Calculated properties

MnIr3Al4 (space group No. 47) by r²SCAN -> logarithmic derivative of the magnetic moment with respect to volume 1.71, bulk modulus (K) 192 GPa
Na2LaCeSe4 (space group No. 10) by r²SCAN+rVV10 shifted to the HSE06 gap -> n(589 nm) for E ⊥ bc 2.17, b-axis refractive index at 589 nm 2.29, refractive index nc at 589 nm 2.29
MnInCl3 (space group No. 12) by r²SCAN+U+rVV10 -> total magnetic moment per atom 0.00 μB per atom
AlSCl (space group No. 29) by r²SCAN+rVV10 -> hole DOS effective mass 7.6 m_e, hole effective density of states (Nv) at 300 K 5.3e+20 cm^-3, energy spacing of the two uppermost valence bands 0.00 eV
AuO (space group C2/c) by r²SCAN -> shear modulus 24.1 GPa, Young's modulus 65.5 GPa, transverse contraction ratio 0.36, D_calc 11 g/cm3, bulk modulus (K) 54.3 GPa, universal anisotropy factor AU 5.5
Mg2TiRh3 (space group No. 65) by r²SCAN -> density of states at the Fermi level 0.32 per eV per atom
cadmium sulfite (space group No. 148) by r²SCAN -> electron effective mass for density of states calculations 0.67 m_e, effective density of states at the conduction band edge at 300 K 1.4e+19 cm^-3, CB1–CB2 separation 0.79 eV, effective hole mass 7.8 m_e, hole DOS effective mass 12 m_e, hole effective density of states (Nv) at 300 K 1.1e+21 cm^-3
Ba6La2Al4O15 (space group P2/c) by r²SCAN -> E_f -3.27 eV per atom